compound & symmetry & system & theory & remark & result \\
\hline
amorphous InGaZnO4 of low density (5.53 g/cm³) & - & Ga atom (neighbours O at 1.84, 1.84, 1.89, 1.98 and 2.15 Å; nearest metal Zn at 3.03 Å; 2.56 Å from the defect) at interstitial H (charge +1; as a hydroxyl; nearest metals Zn at 2.4 Å, Ga at 2.6 Å, Ga at 2.6 Å, In at 3.1 Å and Zn at 3.2 Å) & r2SCAN meta-GGA & not checked against measurements; a learned potential made the glass; without the cell's charged background, about 0.2 eV higher per unit of positive charge; with the core hole its sign may differ & initial-state ΔBE(Ga 1s) vs. the Ga mean in the defect-free film -0.16 eV; initial-state Ga 1s core-level binding energy shift relative to the same atom in the defect-free structure 0.48 eV \\
gas-phase reaction In(iPr)Cl2 → InCl2 + iPr & - & - & a collision-limit estimate on ωB97M(2)//PBE0-D3(BJ) & not checked against measurements & log₁₀ of the upper-bound high-pressure-limit rate coefficient in s⁻¹ at 200 °C -6.5; log₁₀ of the upper-bound high-pressure-limit rate coefficient in s⁻¹ at 300 °C -1.9; log₁₀ of the upper-bound high-pressure-limit rate coefficient in s⁻¹ at 400 °C 1.3 \\
monoclinic HfO2 & P21/c & S on O's site, on the 4e site with 3 Hf + 1 O neighbours at a mean 2.19 Å & r2SCAN meta-GGA & - & Bader charge on S for defect charge state q = +6 2.57 e; Bader charge on S for defect charge state q = +4 0.89 e; Bader charge on S for defect charge state q = +2 -0.15 e; Bader charge on S for defect charge state q = 0 -1.16 e; Bader charge on S for defect charge state q = -2 -1.31 e \\
reaction C$_{6}$F$_{12}$O(g) + e⁻ → CF$_{3}$CF$_{2}$C(O)C(CF$_{3}$)$_{2}$(g) + F⁻(g) & - & parent molecule: perfluoro(2-methyl-3-pentanone) & PBE0-D3(BJ)//ωB97X-D3(BJ) & not checked against measurements & 0 K thermochemical limit for the reaction 1.00 eV \\
4H-silicon carbide & - & strontium on the carbon site ($\mathrm{Sr_{C}}$), at the 2a Wyckoff position with 4 Si nearest neighbours, average distance 1.89 Å & HSE06 hybrid DFT & a lower state may be missing & zero-phonon energy for electron capture at a centre of charge +3 1.60 eV; reorganization energy for electron capture by the q = +3 defect 0.25 eV; avg. phonon energy (e⁻ capture at q = +3) 75 meV; lower bound on the electron–phonon coupling strength (Huang–Rhys S) for electron capture at defect charge +3 3.3; classical nonradiative multiphonon (NMP) barrier for electron capture in charge state +3 1.86 eV; free-to-bound emission peak (radiative electron capture, initial q = +3) 1.35 eV \\
gaseous TeOF4⁻ & - & doublet, anion of: tetrafluorooxotellurium & ωB97X-D3(BJ) & - & Te–O distance 1.764 Å; centre-to-ligand Te–F distance 1.966 Å; minimum bond angle θ(F–Te–F) 88 °; ∠(F–Te–F)_max 160 °; angle F-Te-O 100 ° \\
amorphous SiO$_{2}$ with 4.1 OH groups/nm² & - & surface O atom (bonded to Si, and to Hf of the adsorbate; 0.4 Å below the adsorbate-free surface's top heavy atom) beside the adsorbed product of the step O-H* + O-Hf(NEtMe)3* → (O)2Hf(NEtMe)2* + HNEtMe (earlier: Hf(NEtMe)4 binds at O-H and loses NEtMe as HNEtMe), surface coverage 0.69 nm⁻² & HSE06 ΔSCF on r2SCAN+rVV10 geometries & its lab check passed, but had no case like this; one small patch, and a learned potential made the glass; the surface is metastable, as it has a lower form; the product may have lower forms & O 1s core ionization energy (relative to the vacuum level of the surface with no adsorbate, calibrated using one experimental peak) 536.81 eV; O 1s core-level shift with respect to the substrate line -1.36 eV \\
the reaction Ru(C2H5)Cp(CO)2(g) + 7 O2(g) → Ru(s) + 7 CO2(g) + 2 CO(g) + 5 H2(g) & - & - & CCSD(T) with measured sublimation enthalpies & - & ΔH(298 K) of reaction -28.69 eV \\
bare Rh(111) & - & Si atom (bonded to 3 C and Cl) of intact adsorbed SiMe3Cl, coverage 1.01 per nm² & RPBE ΔSCF on r2SCAN+rVV10 geometries & its lab check passed, but had no case like this; at best metastable, as a reacted form is lower & E$_{B}$(Si 2p3/2) (E$_{F}$ = 0, calibrated to one experimental line) 101.12 eV \\
zincblende GeSi & - & interstitial iron atom ($\mathrm{Fe_{i}}$), ordered host lattice, charge-neutral defect with 2 unpaired electron spins, N$_{defect}$ = 1 x 10^20 cm^-3 & HSE06 (partly with r2SCAN force constants) + T-matrix and Boltzmann transport & the same calculation in r2SCAN missed its lab check; leaves out scattering by the defect's spin or reorientation; from a small supercell, whose images affect the defect strongly; the real, disordered material conducts heat much less well & mean phonon-defect scattering rate at 0.5 THz (force-constant perturbation only) 0.0014 ns⁻¹; mean phonon-defect scattering rate at 1 THz (force-constant perturbation only) 0.025 ns⁻¹; mean phonon-defect scattering rate at 1.5 THz (force-constant perturbation only) 0.18 ns⁻¹; mean phonon-defect scattering rate at 2 THz (force-constant perturbation only) 1.2 ns⁻¹; mean phonon-defect scattering rate at 3 THz (force-constant perturbation only) 25 ns⁻¹; mean phonon-defect scattering rate at 4 THz (force-constant perturbation only) 24 ns⁻¹ \\
GeCl$_{4}$ + HCOOH → GeCl$_{3}$OCHO + HCl (gas-phase protonolysis) & - & - & transition-state theory with Eckart tunneling on PBE0-D3(BJ)//ωB97X-D3(BJ) & the same calculation in ωB97M-V missed its lab check on rates & log10 of the high-pressure-limit rate constant (cm³ molecule⁻¹ s⁻¹) at 100 °C -24.0; log10 of the high-pressure-limit rate constant (cm³ molecule⁻¹ s⁻¹) at 200 °C -21.9; log10 of the high-pressure-limit rate constant (cm³ molecule⁻¹ s⁻¹) at 300 °C -20.6; log10 of the high-pressure-limit rate constant (cm³ molecule⁻¹ s⁻¹) at 400 °C -19.6 \\
gaseous XeF3 & - & name: xenon trifluoride & ωB97X-D3(BJ) & - & ZPE correction 0.117 eV \\
niccolite (nickel arsenide) & - & - & r2SCAN + Boltzmann transport & this method missed its lab check; the lattice has imaginary phonons at 295 K in one or more functionals & a-axis phonon-limited resistivity at 673 K 34.3 micro-ohm cm; phonon-limited electrical resistivity along c at 673 K 35.2 micro-ohm cm; directionally averaged electron-phonon resistivity at 673 K 34.6 micro-ohm cm \\
bond cleavage in adsorbed Mo(OH) yielding MoO* + H* on the Mo/Si termination of tetragonal MoSi$_{2}$(110) & - & - & optB88-vdW//rev-vdW-DF2 & this method puts whole depositions too far uphill & energy change of the surface reaction, each species adsorbed on its own 0.06 eV \\
reaction Ir(C2H4)2(Cp)* → Ir(C2H4)(Cp)* + C2H4* on Al/Ir-terminated IrAl(110) & - & - & r2SCAN+rVV10//rev-vdW-DF2 & this method puts whole depositions too far uphill & energy change of the surface reaction, each species adsorbed on its own -2.63 eV \\
(001)-cut slab of alpha-PbO$_{2}$-type SnO$_{2}$ (Pbcn) with 7 cationic layers and vacuum on both sides & - & Miller indices referred to a 4.7 × 5.7 × 5.2 Å cell, clean surface & r2SCAN+rVV10 & not checked against measurements & surface stress σ$_{s}$ parallel to the 4.72 Å side of the cell (+ tensile, − compressive) 3.04 N/m; tension-positive surface stress at right angles to the cell's 4.72 Å side 2.57 N/m; unsigned shear surface stress along the cell's 4.72 Å side 0.00 N/m \\
wurtzite-type GaN with zinc substituted on 16.7% and germanium on 16.7% of the cation sites & - & σ = 0, single SQS configuration, Ga$_{32}$Zn$_{8}$Ge$_{8}$N$_{48}$ & HSE06 hybrid DFT & not checked against measurements & stiffened longitudinal acoustic velocity along c 7.93 km s⁻¹ \\
the gas-phase reaction Hf(hmds)(OMe)3 → Hf(OMe)3 + hmds & - & hmds: bis(trimethylsilyl)amido & a collision-limit estimate on ωB97M(2)//PBE0-D3(BJ) & not checked against measurements & log₁₀ of the upper-bound high-pressure-limit rate coefficient in s⁻¹ at 200 °C -30.1; log₁₀ of the upper-bound high-pressure-limit rate coefficient in s⁻¹ at 300 °C -21.0; log₁₀ of the upper-bound high-pressure-limit rate coefficient in s⁻¹ at 400 °C -14.5 \\
the gas-phase reaction Zn(hfac)2 + H2O → Zn(OH)(hfac) + Hhfac & - & hfac: hexafluoroacetylacetonato & ωB97M(2)//PBE0-D3(BJ) & not checked against measurements & enthalpy of reaction at 298 K 112.0 kJ/mol \\
zinc blende GaN co-doped with 16.7% Mg and 16.7% Zr on the cation sites & - & σ = 0, single SQS configuration, Ga$_{32}$Mg$_{8}$Zr$_{8}$N$_{48}$ & r2SCAN+rVV10 & not checked against measurements; sensitive to the k-mesh or electronic state & energy referenced to the wurtzite polymorph 30.8 meV per formula unit \\
gas-phase abstraction reaction of SiH$_{2}$Cl$_{2}$ with OH to give SiHCl$_{2}$ and H$_{2}$O & - & - & PBE0-D3(BJ)//ωB97X-D3(BJ) & - & ΔH$_{rxn}$ at 298 K -114.5 kJ/mol \\
t-ZrO$_{2}$ (110) slab in vacuum (P42/nmc, 12 cation layers) & - & Miller indices referred to a 3.6 × 3.6 × 5.2 Å cell, clean surface & r2SCAN+rVV10 & not checked against measurements; it may have no barrier to the lower form; only metastable & γ$_{surf}$ (mean of both faces) 1.98 J m-2; ΔE vs. bulk monoclinic (P21/c) 332.8 meV per cation; excess energy over the most stable geometry identified for the same slab 21 meV per cation; absolute difference in E$_{vac}$ between the top and bottom surfaces 0.01 eV \\
amorphous indium-zinc oxide (5:1 In:Zn) & - & O atom (bonded to 3 In; 3.20 Å from the defect) at an O vacancy (charge 0; the missing O was bonded to 4 In; nearest metals In at 2.1 Å, In at 2.2 Å, In at 2.6 Å, In at 2.7 Å and Zn at 3.3 Å) & HSE06 on r2SCAN geometries & such values missed their lab check; a learned potential made the glass; the structure isn't a minimum in HSE06 & electric quadrupole coupling constant C_Q of the O-17 nucleus 6.14 MHz \\
diamond (carbon) & - & complex formed by a substitutional oxygen impurity and a substitutional oxygen impurity ($\mathrm{O_{C}}$–$\mathrm{O_{C}}$), most stable geometry for each charge state & r2SCAN meta-GGA & - & defect relaxation volume in charge state +1 at E$_{F}$ = E$_{VBM}$ 4.5 Å³; trace of the relaxation volume tensor for q = +1, E$_{F}$ at the CBM 5.3 Å³; minimum dE_f/dε over defect orientations for biaxial tensile strain in the (001) plane, q = +1, E$_{F}$ at the VBM -292 meV/%; upper bound over defect orientations of the formation energy change per unit tensile biaxial strain in the (001) plane, charge +1, Fermi level at VBM -89 meV/%; strain derivative of the defect formation energy for uniaxial stress along [110] (tensile strain positive), charge state +1, E$_{F}$ at the VBM, minimum over defect orientations -167 meV/%; maximum strain derivative of the defect formation energy over orientations, uniaxial tension along [110], charge state +1, Fermi level at the VBM 77 meV/% \\
amorphous TiO$_{2}$ with 4.1 OH/nm² & - & reaction O-H* + MoCl5 → O-MoCl4* + HCl, 1.46 nm² surface unit cell, gas-phase pressure of 10 Pa & transition-state theory on optB88-vdW//r2SCAN+rVV10 & r2SCAN+rVV10 missed its lab check on sticking probabilities; one patch of a glass that a learned potential made; with estimated vibrations & log10 of the backward rate constant (s⁻¹) at 250 °C 4.2; log10 of the probability of reaction per gas-surface collision at 250 °C 0.0 \\
the gas-phase dissociation In(acac)3⁻ → In(acac)2 + acac⁻ & - & acac: acetylacetonato & ωB97M-V//ωB97X-D3(BJ) & not checked against measurements & energy change on dissociation at 0 K 1.32 eV \\
amorphous mixed oxide of indium, gallium and zinc in the atomic proportions 3:1:2 & - & O atom (bonded to 2 In and 1 Ga; to 2 In, 1 Ga and 1 Zn without the defect; 3.02 Å from the defect) at an O vacancy (charge +2; the missing O was bonded to 3 In and 1 Zn; nearest metals In at 2.4 Å, In at 2.4 Å, In at 2.4 Å, Zn at 2.9 Å and In at 3.2 Å) & r2SCAN meta-GGA & such values missed their lab check; a learned potential made the glass & electric quadrupole coupling constant C_Q of the O-17 nucleus -3.21 MHz; asymmetry parameter of the nuclear quadrupole interaction 0.76 \\
amorphous In-Zn oxide (In:Zn = 1:3) & - & O atom (of a hydroxyl; neighbours Zn at 1.93 Å (which has 4 O), Zn at 2.06 Å (3 O), In at 2.34 Å (6 O); H at 0.983 Å; 0.98 Å from the defect) at interstitial H (charge -1; as a hydroxyl; nearest metals Zn at 2.2 Å, Zn at 2.4 Å, Zn at 2.4 Å, In at 2.6 Å and Zn at 2.7 Å) & LAK on r2SCAN geometries & such values missed their lab check; a learned potential made the glass; it may ionize in a larger cell; metals trap two of the electrons, and in HSE06 such forms are almost never as stable as charge +1; includes a lasting rearrangement of the glass & electric quadrupole coupling constant C_Q of the O-17 nucleus -5.87 MHz; asymmetry parameter of the nuclear quadrupole interaction 0.22 \\
gaseous HfCpH3⁺ & - & doublet, rearranged, cation of: (cyclopentadienyl)trihydridohafnium & ωB97X-D3(BJ) & - & distance between the closest pair of hafnium and carbon atoms 2.381 Å; distance between the closest pair of hafnium and hydrogen atoms 1.834 Å \\
otherwise H-covered Ge(110) & - & band of the Ge-H stretch of GeH bonded to three Ge (2 modes per cell) at the reacting site after the step SiH3CH3(g) → SiH2CH3* + H* (at two bonded surface atoms (bare Ge and bare Ge)), 1.4 nm² cell & rev-vdW-DF2 & not checked against measurements; the product may have lower forms & integrated IR absorption intensity per cell, polarised along the surface normal 24 km/mol \\
reactant complex of the gas-phase reaction Al(CH3CH(CH3)O)(CH3)2 + SiH3OH → Al(CH3CH(CH3)O)(OSiH3)(CH3) + CH4 & - & singlet; second reactant: a molecular model of a lone silanol, in its smallest model; surface modeled: silica & ωB97X-D3(BJ) & - & Al–C distance (bond broken in the reaction) 1.95 Å; bond order (Mayer) of the Al–C bond broken on going from reactants to products 1.09; H–O distance (bond broken in the reaction) 0.96 Å; bond order (Mayer) of the H–O bond broken on going from reactants to products 0.94; separation of the aluminum and oxygen atoms between which the reaction forms a bond 1.88 Å; Al-O Mayer bond order (bond formed by the reaction) 0.56 \\
the reaction Al(acac)(CH3)* → Al(CH3)* + acac* on Al/Co-terminated CoAl(110) & - & acac: acetylacetonate & rev-vdW-DF2 & this method puts whole depositions too far uphill; the program warned about an electronic state & energy change of the surface reaction, each species adsorbed on its own 0.46 eV \\